Computed values

Rb2KInF6 (No. 87) by r²SCAN (remark: has imaginary modes) => most imaginary phonon frequency -15 cm-1, max. phonon frequency 500 cm-1
SrBi2Te4 (R-3m) by r2SCAN+rVV10 => specific heat cv at 298 K 0.169 J g⁻¹ K⁻¹